Formula & Symmetry & System & Theory & Remark & Maximum zone-center phonon frequency (no LO-TO splitting) [cm^-1] \\
\hline
Na2AgI3 & P-3m1 & - & MACE-MPA-0 (machine-learned potential) & without LO-TO splitting & 184 \\
InScN$_{2}$ & R-3m, #166 & +1% equibiaxial strain in (0001), other strain components zero & DFT (PBE) & without LO-TO splitting & 579 \\